Calculated properties

At the DFT-PBEsol level, a neutral missing Ac atom in AcScO₃ (R3̄c) (cell size N_atoms = 40) shows a calculated largest energy gap near the Fermi level of 4.119 eV and a calculated E_LUMO − E_HOMO of 0.000 eV.
According to DFT-PBEsol, Ti5Ru4Pd (P4/mmm) (remark: without LO-TO splitting) has a highest-frequency Γ mode without LO–TO splitting of 355 1/cm.
At the BEEF-vdW level, SrPdTe (P6̄m2) shows a density of electronic states g(E) within roughly 0.4 eV on either side of the Fermi level of 0.137 states/eV per atom.
According to DFT-PBEsol, CsMgTlCl6 (P312) has a calculated minimum direct band gap of 2.519 eV.
According to LAK, rhombohedral elemental bismuth (R3̄m) (remark: doubtful) has a density of electronic states g(E) within roughly 0.4 eV on either side of the Fermi level of 0.121 states/eV per atom.
At the r2SCAN+D3(BJ)-ATM level, the (110) surface of CaHe2ZrF6 (Fm-3m) (9.0 Å film) shows a VBM depth below vacuum of 8.7 eV.
At the DFT-r2SCAN level, Ti substituting for Ta in TaReSi (P31m) (1 in 9) shows a density of electronic states g(E) within roughly 0.4 eV on either side of the Fermi level of 0.525 states/eV per atom.
At the HISS level, a thin (101̄0)-oriented layer of CaLa₂Te₃ (around 12 Å thick, {211} surface in the parent cubic setting, substitutional Y on the outermost La sites) (remark: doubtful: this k-mesh is coarse for a metal) shows a work function Φ of 3.6 eV.
According to DFT-r2SCAN, SrLaSi₃ (Cmcm) has a density of electronic states g(E) within roughly 0.2 eV on either side of the Fermi level of 0.502 states/eV per atom.
At the r2SCAN+rVV10 level, an I-for-Br substitution (next to 3 Mn) in a sheet of PbMn₂Br₆ (site fraction 1/18) shows a VBM depth below vacuum of 6.6 eV.
At the optB88-vdW level, Sc₅Ge₃ (P6₃/mcm) shows a density of electronic states g(E) within roughly 0.4 eV on either side of the Fermi level of 0.682 states/eV per atom.
At the DFT-r2SCAN level, neutral antisite Ti on the Ga sublattice in Ti₅Ga₂C₃ (R3̄m) (cell size N_atoms = 40) shows a density of electronic states g(E) within roughly 0.4 eV on either side of the Fermi level of 0.396 states/eV per atom.
According to DFT-r2SCAN, the Th₂Ge(1 0 1) surface (I4/mcm) (t_film = 11.6 Å) has a γ_surf of 1.4 J/m^2.
According to DFT-r2SCAN, the (001) surface of Rh8Ni (I4/mmm) (3.8 Å film) has a calculated band gap of 0.0 eV.
According to HISS, the cesium magnesium tribromide(101̄0) surface (P6₃/mmc) (t_film = 19.6 Å) has a VBM depth below vacuum of 7.0 eV.
According to DFT-PBEsol, the (11-20) surface of Sr2PdGa3 (P-6m2) (8.7 Å film) has a density of electronic states g(E) within roughly 0.2 eV on either side of the Fermi level of 0.723 states/eV per atom.